Calculated properties

Task: estimate the hybrid DFT (HSE06) result for Zn on Cu's site in Cu2O in Pn-3m (in its lowest form at each charge) (remark: not checked against measurements).
Answer: defect relaxation volume in charge state -1 at E_F = E_VBM 4.8 Å^3, trace of the relaxation volume tensor for q = -1, E_F at the CBM 0.9 Å^3, minimum dE_f/dε over defect orientations for biaxial tensile strain in the (001) plane, q = -1, E_F at the VBM -32 meV/%, (dE_f/dε_∥)_max over orientations, (001) biaxial strain, tension positive, q = -1, E_F = E_VBM 1 meV/%, minimum ∂E_form/∂ε over orientations, uniaxial tension along [110] with lateral relaxation, charge state -1, Fermi level at E_v -19 meV/% and max. dE_f/dε over orientations (uniaxial stress ∥ [110], tensile ε > 0, q = -1, E_F = E_VBM) 0 meV/%

Q: What does DFT (r2SCAN) give for Sc on Ti's site in C54 TiSi2 in Fddd (remark: not checked against measurements)?
A: The relaxation volume ΔV_rel is 6.9 Å^3, the dE_f/dε for biaxial strain in the (001) plane, tension positive is -92 meV/% and the ∂E_form/∂ε for [100] uniaxial loading with free lateral relaxation, tensile strain positive is -42 meV/%.